Simulation summary

Compound; System; Method; Remark; Result
amorphous indium-zinc oxide (1:1 In:Zn); In atom (bonded to 6 O at 2.12 to 2.30 Å), undefected host, quenched structure no. 6; r2SCAN meta-GGA; "such values missed their lab check, which had only other elements; a learned potential made the glass"; "C_Q(¹¹⁵In) -163 MHz; electric field gradient asymmetry parameter 0.58"
a-In2O3; "In atom (bonded to 6 O; 3.86 Å from the defect) at interstitial H (charge -1; as H on metal; nearest metals In at 1.7 Å, In at 3.1 Å, In at 3.1 Å, In at 3.2 Å and In at 3.5 Å)"; r2SCAN meta-GGA; "such values missed their lab check, which had only other elements; a learned potential made the glass; usually not the lowest form at this charge; includes a lasting rearrangement of the glass"; "C_Q(¹¹⁵In) -147 MHz; electric field gradient asymmetry parameter 0.88"
amorphous In-Ga-Zn oxide (In:Ga:Zn = 2:3:1); "In atom (bonded to 5 O; 3.99 Å from the defect) at an O vacancy (charge 0; the missing O was bonded to 2 Ga and 1 Zn; nearest metals Ga at 1.5 Å, Zn at 1.8 Å, In at 2.5 Å, Ga at 3.0 Å and Zn at 3.2 Å)"; r2SCAN meta-GGA; "such values missed their lab check, which had only other elements; a learned potential made the glass"; "C_Q(¹¹⁵In) -355 MHz; electric field gradient asymmetry parameter 0.89"
amorphous indium-zinc oxide (2:1 In:Zn); In atom (bonded to 6 O at 2.12 to 2.42 Å), undefected host, quenched structure no. 8; r2SCAN meta-GGA; "such values missed their lab check, which had only other elements; a learned potential made the glass"; "C_Q(¹¹⁵In) 110 MHz; electric field gradient asymmetry parameter 0.86"
amorphous indium-zinc oxide (5:1 In:Zn); "In atom (bonded to 6 O; 3.83 Å from the defect) (the lower in coupling of 2 such) at an O vacancy holding one H (charge +1; as H on metal; the missing O was bonded to 2 In and 1 Zn; nearest metals Zn at 1.9 Å, In at 2.2 Å, In at 2.6 Å, Zn at 2.7 Å and In at 3.3 Å)"; HSE06 on r2SCAN geometries; "such values missed their lab check, which had only other elements; a learned potential made the glass; includes a lasting rearrangement of the glass; the sign means little, as η is near 1"; C_Q(¹¹⁵In) 127 MHz
amorphous indium-gallium oxide (1:5 In:Ga); In atom (bonded to 6 O at 2.08 to 2.28 Å), undefected host, quenched structure no. 7; HSE06 on r2SCAN geometries; "such values missed their lab check, which had only other elements; a learned potential made the glass"; C_Q(¹¹⁵In) 109 MHz
amorphous indium-zinc oxide (1:5 In:Zn); In atom (bonded to 6 O at 2.10 to 2.32 Å), undefected host, quenched structure no. 6; HSE06 on r2SCAN geometries; "such values missed their lab check, which had only other elements; a learned potential made the glass"; C_Q(¹¹⁵In) 186 MHz
amorphous In-Ga oxide (In:Ga = 1:1); In atom (bonded to 5 O at 2.09 to 2.16 Å), defect-free, quenched sample 8; r2SCAN meta-GGA; "such values missed their lab check, which had only other elements; a learned potential made the glass"; "C_Q(¹¹⁵In) 149 MHz; electric field gradient asymmetry parameter 0.39"
amorphous phase of In-Ga-Zn-O with 2:1:2 cation stoichiometry; "In atom (bonded to 7 O; 3.79 Å from the defect) at an O vacancy holding one H (charge +1; as H on metal; the missing O was bonded to 1 Ga and 3 Zn; nearest metals Zn at 2.0 Å, Zn at 2.2 Å, Ga at 2.3 Å, Zn at 2.7 Å and Zn at 3.3 Å)"; r2SCAN meta-GGA; "such values missed their lab check, which had only other elements; a learned potential made the glass"; "C_Q(¹¹⁵In) -86 MHz; electric field gradient asymmetry parameter 0.54"
amorphous indium-gallium oxide (1:2 In:Ga); "In atom (bonded to 5 O; 2.99 Å from the defect) at interstitial H (charge -1; as a hydroxyl; nearest metals Ga at 2.5 Å, Ga at 2.6 Å, In at 2.8 Å, In at 3.0 Å and In at 3.1 Å)"; HSE06 on r2SCAN geometries; "such values missed their lab check, which had only other elements; a learned potential made the glass; metals trap two of the electrons, and in HSE06 such forms are almost never as stable as charge +1; includes a lasting rearrangement of the glass"; C_Q(¹¹⁵In) 209 MHz
low-density a-InGaZnO4 (ρ = 4.75 g/cm³); "In atom (bonded to 3 O and 1 H; to 4 O without the defect; 1.87 Å from the defect) at an O vacancy with one H 4.3 Å away (charge +1; as H on metal; the missing O was bonded to 2 In and 1 Ga; the metals nearest to the vacant site are Ga at 1.9 Å, In at 2.4 Å, In at 2.9 Å, Zn at 3.3 Å and Zn at 4.0 Å)"; r2SCAN meta-GGA; "such values missed their lab check, which had only other elements; a learned potential made the glass"; "C_Q(¹¹⁵In) 330 MHz; electric field gradient asymmetry parameter 0.53"
amorphous phase of In-Ga-Zn-O with 5:1:3 cation stoichiometry; "In atom (with a share of the trapped electrons; neighbours O at 2.10, 2.17, 2.21 and 2.33 Å; nearest metal In at 2.90 Å; 1.83 Å from the defect) at an O vacancy with one H 2.5 Å away (charge -1; as H on metal; the missing O was bonded to 3 In and 1 Zn; the metals nearest to the vacant site are In at 1.6 Å, In at 1.8 Å, Zn at 2.7 Å, In at 2.7 Å and In at 3.3 Å)"; HSE06 on r2SCAN geometries; "such values missed their lab check, which had only other elements; a learned potential made the glass; metals trap two of the electrons, and in HSE06 such forms are almost never as stable as charge +1; the sign means little, as η is near 1"; "C_Q(¹¹⁵In) -162 MHz; electric field gradient asymmetry parameter 0.93"
amorphous phase of In-Ga-Zn-O with 3:2:1 cation stoichiometry; "In atom (bonded to 6 O; 2.64 Å from the defect) at interstitial H (charge +1; as a hydroxyl; nearest metals Ga at 2.5 Å, In at 2.6 Å, In at 2.8 Å, In at 3.1 Å and In at 3.3 Å)"; LAK on r2SCAN geometries; "such values missed their lab check, which had only other elements; a learned potential made the glass"; C_Q(¹¹⁵In) -60 MHz
amorphous phase of In-Ga-Zn-O with 1:1:2 cation stoichiometry; "In atom (bonded to 5 O; 3.07 Å from the defect) at an O vacancy with one H 2.1 Å away (charge -1; as H on metal; the missing O was bonded to 2 Ga and 1 Zn; the metals nearest to the vacant site are Ga at 1.4 Å, Ga at 1.4 Å, Zn at 2.1 Å, In at 3.1 Å and Zn at 3.1 Å)"; r2SCAN meta-GGA; "such values missed their lab check, which had only other elements; a learned potential made the glass; metals trap two of the electrons, and in HSE06 such forms are almost never as stable as charge +1"; "C_Q(¹¹⁵In) -323 MHz; electric field gradient asymmetry parameter 0.73"
amorphous indium-gallium oxide (2:1 In:Ga); "In atom (bonded to 6 O; 3.41 Å from the defect) at an O vacancy holding two H (charge 0; as two H on metals; the missing O was bonded to 2 In and 1 Ga; nearest metals Ga at 1.9 Å, In at 2.0 Å, In at 2.1 Å, In at 3.4 Å and In at 3.8 Å)"; HSE06 on r2SCAN geometries; "such values missed their lab check, which had only other elements; a learned potential made the glass; the structure isn't a minimum in HSE06; includes a lasting rearrangement of the glass"; C_Q(¹¹⁵In) 338 MHz
amorphous phase of In-Ga-Zn-O with 2:1:3 cation stoichiometry; "In atom (bonded to 5 O; 2.88 Å from the defect) at interstitial H (charge +1; as a hydroxyl; nearest metals Zn at 2.3 Å, Ga at 2.5 Å, Ga at 2.6 Å, In at 2.6 Å and In at 2.9 Å)"; LAK on r2SCAN geometries; "such values missed their lab check, which had only other elements; a learned potential made the glass"; C_Q(¹¹⁵In) 89 MHz